Calculated properties

crystal	space group	functional	formation energy from the elements [eV per atom]
W3MoB8	P3m1	MACE-MPA-0 (machine-learned potential)	-0.38